First-principles data

1. Ta on Ti's site in amorphous Ti47N33O20, mean over sites: RPBE on r²SCAN geometries (remark: not checked against measurements; a learned potential made the glass; sites were chosen for an easy hop of the host's atom) binding energy to a neighboring Ti vacancy (positive = attractive) 0.08 eV, E_m (hop into adjacent Ti vacancy) 1.20 eV, E_a(vacancy hop) − E_a(Ti self-hop), from barrier difference minus vacancy binding 0.17 eV
2. Sn substituted at the Ti position in non-crystalline TiSi, arithmetic mean over sites: RPBE on r²SCAN geometries (remark: not checked against measurements; a learned potential made the glass; some hops differ from the host atom's; sites were chosen for an easy hop of the host's atom) binding energy to a neighboring Ti vacancy (positive = attractive) 0.07 eV